First-principles data

With HISS+SOC, we obtain for Hf2ZrS4Se2 in Cm a calculated Eg^dir of 1.975 eV and a direction-averaged hole mass mh (harmonic mean) of 0.348 m_0. Calculations on W4C3 in R-3m with DFT-PBEsol yield a bulk modulus B of 365 GPa. With SevenNet-l3i5 (machine-learned potential), we obtain for Zn4Al3 in P63/m a formation enthalpy of 0.00 eV per atom. With DFT-r2SCAN, we obtain for Ca2Ir4ZnGe3 in C222 a cell length a of 5.903 Å, a b-axis lattice constant of 5.907 Å and a c of 10.23 Å. Calculations on a lead-for-potassium substitution in KLaSiS4 in P21 (sublattice concentration 1/4) with r2SCAN+rVV10 (remark: doubtful: it includes the strain energy of another functional's geometry) yield a ΔE_sub of 3.40 eV. With optB88-vdW, we obtain for the (100) surface of Zr2PtGe2 in P4/mbm (9.8 Å thick film) a calculated bandgap of 0.00 eV. With PET-MAD-S 1.6 (machine-learned potential), we obtain for a neutral nitrogen interstitial defect in PdGa5 in I4/mcm (Pd-rich environment, 24 atoms per supercell) an energy of formation of 0.52 eV. Calculations on a slab model of the (110) surface of MoMnAs (film thickness ~8 Å, plane indexed on the ordered lattice) with DFT-PBEsol yield a maximum local spin moment of 1.186 Bohr magnetons.